DFT results

formula & system & functional & remark & result \\
\hline
amorphous InGaZnO4 & In atom (bonded to 5 O; 3.05 Å from the defect) at interstitial H (charge -1; as H on metal; nearest metals Zn at 1.7 Å, In at 1.9 Å, Zn at 2.4 Å, In at 3.1 Å and Ga at 3.5 Å) & r²SCAN & such values missed their lab check, which had only other elements; a learned potential made the glass; usually not the lowest form at this charge & indium-115 quadrupolar coupling C_Q -332 MHz; quadrupolar asymmetry parameter η$_{Q}$ 0.74 \\
amorphous InGaZnO_x (In/Ga/Zn molar ratio 3/1/1) & In atom (bonded to 5 O; 3.74 Å from the defect) at an O vacancy holding one H (charge -1; as H on metal; the missing O was bonded to 2 In and 1 Zn; nearest metals Ga at 1.1 Å, Zn at 1.8 Å, Zn at 2.0 Å, In at 3.3 Å and Zn at 3.4 Å) & HSE06 on r²SCAN geometries & such values missed their lab check, which had only other elements; a learned potential made the glass; it may ionize in a larger cell; metals trap two of the electrons, and in HSE06 such forms are almost never as stable as charge +1 & indium-115 quadrupolar coupling C_Q 322 MHz \\